Q: What does ωB97X-D3(BJ) give for the gas-phase reaction of the precursor Rh(C2H4)(acac) with the co-reactant GeH4, giving RhH(C2H4)(GeH3)(acac) by oxidative addition (acac: acetylacetonate) (remark: the bond is only partly broken in the product)?
A: The Ge···H separation in the product after cleavage of this bond is 1.90 Å, the Mayer bond order of the broken Ge-H bond in the product is 0.30, the r(Rh–Ge) for the bond formed in the product is 2.38 Å, the Mayer bond index for the Rh-Ge bond formed in the product is 0.79, the r(Rh–H) for the bond formed in the product is 1.57 Å and the Mayer bond index for the Rh-H bond formed in the product is 0.67.